Ca4Mg [I4/m], (001) surface, 10.0 Å film by r2SCAN meta-GGA -> mean density of states in a window of roughly ±0.2 eV centred on EF 1.104 states/eV per atom
Ca₂Rh₆B [Fm3̄m, #225], (111)-oriented surface, film thickness 18.7 Å by DFT-LDA -> WF 4.27 eV
Sr₃Cu₂AgZn₃ [P6̄2c, #190] by WC -> calculated energy gap 0.00 eV
LaAl₃O₆ [C2/c, #15], (001)-oriented surface, film thickness 10.9 Å by MS1 -> EA 1.86 eV